Computed values

formula & system & theory & remark & activation barrier from the separately adsorbed reactants [eV] \\
\hline
reaction Ru(MeCp)2* + O* → Ru(MeCp)* + cyclo[C(CH3)(O)CHCHCHCH]* on Ru(0001) precovered with 7.5 O per nm² & supercell area of 1.59 nm² & RPBE//rev-vdW-DF2 & only an estimate, as no saddle converged & 2.57 \\
surface reaction of acac ligands with adsorbed NH$_{3}$ to adsorbed Hacac and NH$_{2}$ on Rh(100) & Hacac: acetylacetone (enol), acac: acetylacetonate & rev-vdW-DF2 & this method missed its lab check & 0.72 \\
conversion of adsorbed CH$_{2}$CH and adsorbed oxygen into adsorbed C$_{2}$H$_{2}$ and adsorbed OH on Ir(100) & - & r2SCAN+rVV10//rev-vdW-DF2 & the same calculation in rev-vdW-DF2 missed its lab check & 1.06 \\